Simulation summary

Compound	Symmetry	Theory	Mass-specific isochoric heat capacity at 298 K [J/g·K]
SrY2O4	Pnma	DFT-r2SCAN	0.443
Ca₃Cu₂O₄Br₂	I4/mmm, tetragonal	r2SCAN+rVV10	0.503
LiMnO₄·3H₂O	P6₃mc, hexagonal	r2SCAN+rVV10	1.21
Ni2V2O7	C2/m	r2SCAN+U	0.619
K2La(NO3)5·2H2O	Fdd2	DFT-r2SCAN	0.776
SrV2F6	P-31m	r2SCAN+U	0.637
BeAl2SiN4	I-42m	DFT-r2SCAN	0.755
trigonal rubidium hexafluorogermanate	-	DFT-r2SCAN	0.531
MoOF₄ (molybdenum oxytetrafluoride)	P2₁/c, monoclinic	r2SCAN+rVV10	0.617
CoCrO₄ (cobalt chromate)	Cmcm, orthorhombic	r2SCAN+U	0.620
chalcopyrite silver thiogallate	-	DFT-r2SCAN	0.376
SrLaAsSe	R3m, rhombohedral	r2SCAN+rVV10	0.254
K₄PbO₄	P1̄, triclinic	DFT-r2SCAN	0.470
RbCd(NO₂)₃	R3, rhombohedral	DFT-r2SCAN	0.585
Zn₂GaO₂N	Cmc2₁, orthorhombic	DFT-r2SCAN	0.467
Sr₄OF₆	P4₂/nmc, tetragonal	DFT-r2SCAN	0.515
Sr₃Al₂P₄	Pnnm, orthorhombic	r2SCAN+rVV10	0.459
Ba6Sc2Al4O15	P2/c	DFT-r2SCAN	0.418
BaCa(SeO₄)₂	R3̄, rhombohedral	DFT-r2SCAN	0.483
ZnFeF₄	Cmmm, orthorhombic	r2SCAN+U	0.656
LiCa₄B₃N₆	Im3̄m, cubic	DFT-r2SCAN	0.880
Mg2HgTe3	Cc	r2SCAN+rVV10	0.226
RbNdW₂O₈	C2/c, monoclinic	DFT-r2SCAN	0.313
Li₂MnF₅	C2/c, monoclinic	r2SCAN+U	0.996